1. InAl2B2As5 in R3m, (11-20) surface, 5.7 Å film: DFT-PBEsol ionization energy 4.5 eV
2. Ge2Si10H3, freestanding sheet, with F for the outermost H: DFT-HSE06 ionization energy 7.2 eV
3. Li2PtH6 in Fm-3m, (111) surface, 11.4 Å film: DFT-PBEsol ionization energy 6.0 eV
4. GeTe in P3m1, sheet, 2 layers: DFT-HSE06 (remark: doubtful) ionization energy 5.3 eV
5. CaBiO2I (110) surface in Cmcm, 20.9 Å film: DFT-r2SCAN ionization energy 5.6 eV
6. Sr2BeP2 (100) surface in Cmc21, 5.9 Å film: DFT-PBEsol ionization energy 3.8 eV
7. Pb5Se4Te in I4/mmm, (001) surface, 15.4 Å film: HISS ionization energy 4.7 eV
8. ordered Hg0.8Zn0.2Se0.4Te0.6 (11-20) surface in R3m, 8.9 Å film: HISS ionization energy 5.8 eV